{"formula": "a free-standing (011) film of 8 cation layers cut from antipolar orthorhombic (Pbca) Hf0.5Zr0.5O2", "case": "indexed on a 10.0 × 5.2 × 5.1 Å cell, Hf and Zr in alternate planes, with 3 H2O taken up on each face per 73 Å² cell", "xc": "r2SCAN+rVV10", "remark": "not checked against measurements; sensitive to the arrangement of H", "mean bond distance from O to its 3 nearest-neighbor cations at the surface where the vacuum level is higher [angstrom]": 2.13, "mean atoms-in-molecules (AIM) charge per O atom bonded to 3 cations at the face whose vacuum level lies higher [e]": -1.32, "⟨d(OH–cation)⟩ for OH bound to 1 cation (higher-vacuum-level surface) [angstrom]": 1.99, "average OH Bader charge on the termination with the higher vacuum level (species bound to 1 cation) [e]": -0.66, "average bond length of OH bonded to 2 cations on the surface with the higher vacuum level [angstrom]": 2.17, "mean QTAIM charge of OH bonded to 2 cations at the surface with the higher vacuum energy level [e]": -0.69}